| Compound | Space group | Case | Theory | Result |
|---|---|---|---|---|
| Cs2K3CuO2Te | P-4m2 | - | MACE-MPA-0 (machine-learned potential) | E_form -1.1 eV/atom |
| HfZrSe2Te2 | P2/m | +1.2% uniaxial strain along [001] | revTPSS | theoretical energy band gap 0.0 eV |